First-principles data

LaPtGa (P-6m2, #187) was studied in r2SCAN meta-GGA, where its average net Bader charge per La atom equals 1.60 e, its average net Bader charge per Pt atom equals -1.48 e and its average net Bader charge per Ga atom equals -0.12 e.
Within r2SCAN meta-GGA, La6Si2ON (Fm-3m, #225) is found to have an average net Bader charge per La atom of 1.23 e, an average net Bader charge per Si atom of -2.01 e, an average net Bader charge per O atom of -1.48 e and an average net Bader charge per N atom of -1.86 e.
Within r2SCAN meta-GGA, Fe3GaAl (R-3m, #166) is found to have an average net Bader charge per Fe atom of -0.50 e, an average net Bader charge per Ga atom of 0.06 e and an average net Bader charge per Al atom of 1.45 e.
Within r2SCAN meta-GGA, YRuAl11 (C2/m, #12) is found to have an average net Bader charge per Y atom of 1.57 e, an average net Bader charge per Ru atom of -4.89 e and an average net Bader charge per Al atom of 0.30 e.
K2SrThSe4 (P2/m, #10) was studied in r2SCAN+rVV10, where its average net Bader charge per K atom equals 0.80 e, its average net Bader charge per Sr atom equals 1.50 e, its average net Bader charge per Th atom equals 2.26 e and its average net Bader charge per Se atom equals -1.34 e.
Within r2SCAN+rVV10, Bi3InTe6 (Cmc21, #36) is found to have an average net Bader charge per Bi atom of 0.84 e, an average net Bader charge per In atom of 0.79 e and an average net Bader charge per Te atom of -0.55 e.
Within r2SCAN+rVV10, CsLaVSe4 (P21/m) is found to have an average net Bader charge per Cs atom of 0.82 e, an average net Bader charge per La atom of 1.85 e, an average net Bader charge per V atom of 1.39 e and an average net Bader charge per Se atom of -1.01 e.
Within r2SCAN+rVV10, La4P3Te (P63/mmc, #194) is found to have an average net Bader charge per La atom of 1.65 e, an average net Bader charge per P atom of -1.78 e and an average net Bader charge per Te atom of -1.28 e.
Ba6AgO2 (C2/c, #15) was studied in r2SCAN+rVV10, where its average net Bader charge per Ba atom equals 0.80 e, its average net Bader charge per Ag atom equals -1.77 e and its average net Bader charge per O atom equals -1.50 e.
LiBa3IrO6 (C2/c, #15) was studied in r2SCAN meta-GGA, where its average net Bader charge per Li atom equals 0.91 e, its average net Bader charge per Ba atom equals 1.55 e, its average net Bader charge per Ir atom equals 1.93 e and its average net Bader charge per O atom equals -1.24 e.
Within r2SCAN meta-GGA, Nb4GeC2 (Cmcm, #63) is found to have an average net Bader charge per Nb atom of 1.26 e, an average net Bader charge per Ge atom of -1.30 e and an average net Bader charge per C atom of -1.88 e.
C6H8Cl2N2Pd (P2/c, #13) was studied in r2SCAN+rVV10, where its average net Bader charge per N atom equals -1.10 e, its average net Bader charge per H atom equals 0.26 e, its average net Bader charge per Pd atom equals 0.70 e, its average net Bader charge per C atom equals 0.10 e and its average net Bader charge per Cl atom equals -0.59 e.
Within r2SCAN meta-GGA, Ba3Si4 (P42/mnm, #136) is found to have an average net Bader charge per Ba atom of 1.23 e and an average net Bader charge per Si atom of -0.92 e.
CrNb2Te4 (C2/m, #12) was studied in r2SCAN meta-GGA, where its average net Bader charge per Cr atom equals 0.94 e, its average net Bader charge per Nb atom equals 1.05 e and its average net Bader charge per Te atom equals -0.76 e.
Within r2SCAN meta-GGA, YTaC2 (Pnma, #62) is found to have an average net Bader charge per Y atom of 1.86 e, an average net Bader charge per Ta atom of 1.95 e and an average net Bader charge per C atom of -1.90 e.
SrCa6O(PO4)4 (R-3m, #166) was studied in r2SCAN meta-GGA, where its average net Bader charge per Sr atom equals 1.75 e, its average net Bader charge per Ca atom equals 1.63 e, its average net Bader charge per P atom equals 3.87 e and its average net Bader charge per O atom equals -1.59 e.
Cs2Ce2ScS6 (C2/m) was studied in r2SCAN+rVV10, where its average net Bader charge per Cs atom equals 0.82 e, its average net Bader charge per Ce atom equals 1.95 e, its average net Bader charge per Sc atom equals 1.89 e and its average net Bader charge per S atom equals -1.24 e.
BaIr2 (P6/mmm, #191) was studied in r2SCAN meta-GGA, where its average net Bader charge per Ba atom equals 1.33 e and its average net Bader charge per Ir atom equals -0.67 e.
C8H24AsInSi2 (P-1) was studied in r2SCAN+rVV10, where its average net Bader charge per In atom equals 1.11 e, its average net Bader charge per Si atom equals 2.71 e, its average net Bader charge per C atom equals -0.70 e, its average net Bader charge per As atom equals -1.39 e and its average net Bader charge per H atom equals 0.02 e.
Within r2SCAN+rVV10, La3YBi5 (P63/mcm, #193) is found to have an average net Bader charge per La atom of 1.46 e, an average net Bader charge per Y atom of 1.51 e and an average net Bader charge per Bi atom of -1.18 e.
Within r2SCAN+rVV10, C3H9AsN6O4 (P-1, #2) is found to have an average net Bader charge per C atom of 1.75 e, an average net Bader charge per H atom of 0.54 e, an average net Bader charge per As atom of 2.82 e, an average net Bader charge per O atom of -1.24 e and an average net Bader charge per N atom of -1.32 e.
Within r2SCAN meta-GGA, SrZnGe2O6 (C2/c, #15) is found to have an average net Bader charge per Sr atom of 1.65 e, an average net Bader charge per Zn atom of 1.34 e, an average net Bader charge per Ge atom of 2.50 e and an average net Bader charge per O atom of -1.33 e.
Within r2SCAN+U, Cs3PuCl7 (Cm, #8) is found to have an average net Bader charge per Cs atom of 0.89 e, an average net Bader charge per Pu atom of 2.30 e and an average net Bader charge per Cl atom of -0.71 e.
Hg3Sb2Br2 (P-1, #2) was studied in r2SCAN+rVV10, where its average net Bader charge per Hg atom equals 0.16 e, its average net Bader charge per Sb atom equals 0.24 e and its average net Bader charge per Br atom equals -0.48 e.
Rb2SbF5 (Cmcm, #63) was studied in r2SCAN meta-GGA, where its average net Bader charge per Rb atom equals 0.91 e, its average net Bader charge per Sb atom equals 2.18 e and its average net Bader charge per F atom equals -0.80 e.
Within r2SCAN meta-GGA, CaNiGe2 (Cmcm) is found to have an average net Bader charge per Ca atom of 1.40 e, an average net Bader charge per Ni atom of -0.50 e and an average net Bader charge per Ge atom of -0.45 e.
Within r2SCAN meta-GGA, TiFePtZn (F-43m, #216) is found to have an average net Bader charge per Ti atom of 1.45 e, an average net Bader charge per Fe atom of -0.02 e, an average net Bader charge per Pt atom of -1.63 e and an average net Bader charge per Zn atom of 0.20 e.
YMg3Ir (P21/m, #11) was studied in r2SCAN meta-GGA, where its average net Bader charge per Y atom equals 1.56 e, its average net Bader charge per Mg atom equals 0.81 e and its average net Bader charge per Ir atom equals -3.98 e.
TiMnRhAl (I-4m2, #119) was studied in r2SCAN meta-GGA, where its average net Bader charge per Ti atom equals 1.33 e, its average net Bader charge per Mn atom equals -0.14 e, its average net Bader charge per Rh atom equals -2.39 e and its average net Bader charge per Al atom equals 1.21 e.
SrNbIr2Al (I-4m2) was studied in r2SCAN meta-GGA, where its average net Bader charge per Sr atom equals 1.37 e, its average net Bader charge per Nb atom equals 1.18 e, its average net Bader charge per Ir atom equals -2.20 e and its average net Bader charge per Al atom equals 1.84 e.
Within r2SCAN meta-GGA, Sc4MgAgAl2 (R-3m, #166) is found to have an average net Bader charge per Sc atom of 1.34 e, an average net Bader charge per Mg atom of 1.20 e, an average net Bader charge per Ag atom of -1.63 e and an average net Bader charge per Al atom of -2.46 e.
ScZnGa5 (P4/mmm, #123) was studied in r2SCAN meta-GGA, where its average net Bader charge per Sc atom equals 1.44 e, its average net Bader charge per Zn atom equals -0.05 e and its average net Bader charge per Ga atom equals -0.28 e.